crystal  system  functional  remark  result
(2×1)-reconstructed Si(100) surface with each dimer atom capped by a single H  band of the skeletal bend at B bonded to two Cl and Si (mixed with the skeletal bend at Si bonded to B and three Si; motion of the slab's own bonds; one mode per cell) at the reacting site after the step Si-H* + BCl3 → Si-BCl2* + HCl, 1.2 nm² cell  GGA-PBEsol  the product may have lower forms; less sure, as it couples to atoms that were held  harmonic wavenumber 411 cm-1
hydroxylated (-111) surface of monoclinic HfO2 with 2.3 terminal OH/nm² and 2.3 bridging OH/nm²  band of the O-H stretch of hydrogen-bonded OH bonded to two Hf (one mode per cell) at the reacting site after the step O-H* + HfCl4 → O-HfCl3* + HCl, 1.3 nm² cell  r2SCAN+rVV10  such values missed their lab check in r2SCAN+rVV10; the product may have lower forms  harmonic wavenumber 3057 cm-1; harmonic wavenumber with D in place of H 2230 cm-1
β-silicon nitride  C_Si–H_i center, charge -3, C1 symmetry, local vibrational mode: the 3rd highest of 3 found about its light atoms, a bend or wag of H across its bond to C  PBEsol at r2SCAN's lattice  further local modes may be missing  harmonic wavenumber 1205 cm-1
α-quartz silicon dioxide  N_O–Na_i center, charge +1, C1 symmetry, local vibrational mode: the 2nd highest of 2, an asymmetric Si-N-Si stretch, in a phonon gap  r²SCAN  its lab check passed, but had no case like this  harmonic wavenumber 999 cm-1; harmonic wavenumber (¹⁵N in place of ¹⁴N at the defect's N) 982 cm-1; harmonic wavenumber (¹⁸O in place of ¹⁶O at a nearby O) 974 cm-1
sapphire (aluminium oxide)  Vac_O–H_i center, charge -3, C1 symmetry, local vibrational mode: the 3rd highest of 3, a bend or wag of H across its bonds to Al and Al  RPBE at r2SCAN's lattice  -  harmonic wavenumber 972 cm-1
alpha-gallium(III) nitride  Fe_Ga–P_N center, charge +1, C3v symmetry, local vibrational mode: the highest of 2, mainly a stretch of Fe-P, in a phonon gap  r²SCAN  its lab check passed, but had no case like this  harmonic wavenumber 428 cm-1